First-principles data

Calculations on Ti7PtC5 (space group Cm) (far pair) with DFT-r2SCAN yield a d_min(Pt–Pt) of 5.172 Å. With DFT-r2SCAN, we obtain for La6Rh10Pt2Ga3As9 (space group C2) (close pair) a d_min(Pt–Pt) of 3.660 Å. Calculations on Ge4 Pd7 Pt1 Si4 (space group Fmm2) (intermediate pair) with DFT-r2SCAN yield a d_min(Pt–Pt) of 3.509 Å. Calculations on La6Pd12PtZn4 (space group Im-3m) (far pair) with DFT-r2SCAN yield a d_min(Pt–Pt) of 8.409 Å. With DFT-PBEsol, we obtain for Al7 Fe8 Pt1 (space group Cmmm) (intermediate pair) a d_min(Pt–Pt) of 4.046 Å. With DFT-r2SCAN, we obtain for Al4 Au7 Hf4 Pt1 (space group Imm2) (intermediate pair) a d_min(Pt–Pt) of 4.627 Å. With DFT-r2SCAN, we obtain for Al4 Pd9 Pt1 (space group P1) (widely separated impurity pair) a d_min(Pt–Pt) of 4.407 Å.